Computed values

With r2SCAN meta-GGA, we obtain for AuRuY4 in C2/c an unsigned quadrupole coupling constant (QCC) of Au of 195 MHz and a maximum gold nuclear quadrupole resonance (NQR) frequency of 110 MHz. Calculations on GaAu2CuSc4 in R-3m with r2SCAN meta-GGA yield an unsigned quadrupole coupling constant (QCC) of Au of 4.64 MHz and a maximum gold nuclear quadrupole resonance (NQR) frequency of 2.32 MHz.